## α-cristobalite SiO2(101) slab terminated by 2.4 Me3SiO and 2.4 OH groups per nm² of surface, Hf atom (bonded to 4 F, and to O of the surface) of intact adsorbed HfF4, adsorbed at an areal density of 0.61/nm²
PBEsol ΔSCF on r2SCAN+rVV10 geometries results
remark: not checked against measurements; one of several forms of this termination; less sure for a transition metal in a compound
ΔBE(Hf 4f7/2) vs. gas-phase HfF4 (reference Hf bonded to 4 F): -2.26 eV

## pyridine adsorbed on a free monolayer of WS2, molecular adsorption, coverage 0.72 nm⁻²
ωB97M-V//r2SCAN+rVV10 results
remark: not checked against measurements
adsorption energy (negative if bound): -0.58 eV

## a free-standing (011) film of 6 cation layers cut from polar orthorhombic (Pca21) HfO2, polar axis c, with 1 × (F⁻ added on the positive face and O replaced by F on the negative face) per 37 Å² cell
HSE06 on r2SCAN+rVV10 geometries results
remark: this method missed its lab check; the k-mesh can miss a band edge
bulk-referenced IP on the positive side of the polarization: 9.52 eV
ionization energy from the bulk VBM at the negative polar surface: 7.42 eV

## H at the coincidence interface of Ru(0001) with O-terminated α-quartz SiO2(0001), one solute atom per 0.82 nm², matched at 13:4 surface cells, rotated by 13.9°, SiO2 strained by -0.9% and -0.9%
PBEsol results
remark: not checked against measurements; an idealized interface, with no sites tried inside the SiO2
energy change on moving the solute from an interstitial site in bulk Ru to the most stable segregation site: -0.68 eV

## perovskite phase of LaAlO3, epitaxial (001) film, -2% in-plane biaxial strain, I4/mcm symmetry
r2SCAN+rVV10 results
remark: not checked against measurements
calculated E_g: 3.7 eV

## a-InGaZnO (In:Ga:Zn = 2:1:3), In atom (neighbours O at 2.08, 2.12, 2.18, 2.21, 2.27 and 2.29 Å; nearest metal Zn at 3.11 Å; 3.53 Å from the defect) at an O vacancy (charge +1; the missing O was bonded to 2 In and 2 Zn; nearest metals Zn at 2.0 Å, In at 2.1 Å, In at 2.4 Å, Zn at 2.8 Å and In at 3.4 Å)
HSE06 on r2SCAN geometries results
remark: a learned potential made the glass; it may ionize in a larger cell; this form is never the stable one in HSE06
s contribution to the local spin moment in the PAW sphere: 0.004 electrons
p component of the local spin magnetization in the PAW sphere: 0.000 electrons
d-projected spin population within the atomic PAW sphere: 0.000 electrons

## hcp Ru (10-12)[1-210] symmetric tilt grain boundary containing Cl, one impurity atom per 0.69 nm²
r2SCAN results
remark: only its sign was checked against measurements
change in Griffith work of interfacial separation per solute atom (Rice-Wang, negative if embrittling), solute kept at the site where cleavage finds it: -4.26 eV
solute-induced change in work of separation, without solute migration to a more stable surface site: -1.00 J/m^2

## NMe3 adsorbed on bare Si(100), with buckled dimers (p(2×2)), molecular adsorption, coverage 0.85 nm⁻²
ωB97M-V//r2SCAN+rVV10 results
remark: the same calculation in r2SCAN+rVV10 missed its lab check
adsorption energy (negative if bound): -2.03 eV

## amorphous InGaZnO4 of low density (5.24 g/cm³), O atom (bonded to 2 In and 2 Zn; 3.67 Å from the defect) (the higher in coupling of 2 such) at interstitial H (charge +1; as a hydroxyl; nearest metals Zn at 2.5 Å, Zn at 2.5 Å, In at 2.8 Å, In at 2.8 Å and Ga at 2.9 Å)
r2SCAN results
remark: such values missed their lab check; a learned potential made the glass; includes a lasting rearrangement of the glass
¹⁷O quadrupolar coupling constant C_Q: 2.70 MHz
quadrupolar asymmetry: 0.51

## bare anatase TiO2(101), ligand transfer O* + SO2Cl2 → O-SO2Cl* + Cl*, which hands Cl to a top Ti atom (originally bonded to 5 O), 1.55 nm² cell
r2SCAN+rVV10 results
chlorine-titanium distance in the transition-state geometry, for the bond that forms: 3.16 Å
sulfur-oxygen distance in the transition-state geometry, for the bond that forms: 1.66 Å
interatomic S-Cl distance in the activated complex (bond cleaved by the reaction): 2.30 Å
lower bound on the magnitude of the transition-state imaginary frequency: 82 1/cm

## Mo(CCHCHCHCHCH)(C6H6) (with cyclic CCHCHCHCHCH) adsorbed on the Mo(111) slab
r2SCAN+rVV10//rev-vdW-DF2 results
remark: the same calculation in rev-vdW-DF2 missed its lab check
E_form (ref. Mo(s), CH4(g), H2(g)): 10.76 eV

## gaseous SiMeBr2, name: dibromo(methyl)silicon
ωB97X-D3(BJ) results
zero-point energy: 1.078 eV
minimum harmonic frequency ω_min: 113 1/cm
maximum harmonic wavenumber ν̃_max: 3167 1/cm

## RuO4 adsorbed on bare α-MoO3(010), coverage 0.77 per nm², intact
ωB97M-V//r2SCAN+rVV10 results
remark: not checked against measurements
adsorption energy (negative if bound): -0.37 eV

## aluminium arsenide (No. 216), pure shear stress on the (111) plane in the [11-2] direction
HSE06 on r2SCAN geometries results
remark: the same calculation in r2SCAN missed its lab check; another distortion may set in much earlier
estimated ideal shear strength (ISS) at the peak strain from r2SCAN: 6.47 GPa

## gas-phase dissociative ionization e⁻ + SiPhF2 → SiF2 + Ph⁺ + 2 e⁻
ωB97M-V//ωB97X-D3(BJ) results
remark: not checked against measurements
minimum energy thermochemically required for the reaction at 0 K: 10.10 eV

## one N atom replacing one O atom in amorphous In-Ga-Zn oxide (In:Ga:Zn atomic ratio 3:2:1), O site, d(O–Ga) = 1.88, 1.89 Å and d(O–In) = 2.25, 2.29 Å in the pristine structure
HSE06 results
remark: a learned potential made the glass; not checked against measurements, and a related check on crystals missed; a single hole may be bound too weakly; one site in one model
correlation energy U including structural relaxation: -0.37 eV